Calculated properties

| compound | symmetry | functional | electronic density of states near the Fermi level (within about 0.2 eV) [states/eV per atom] | average Fermi velocity [10⁵ m/s] | spin polarisation near the Fermi level [%] | largest on-site spin moment [μB] |
|---|---|---|---|---|---|---|
| VPd2Pt | P4/mmm | rSCAN | 0.894 | 2.837 | 68.43 | 1.649 |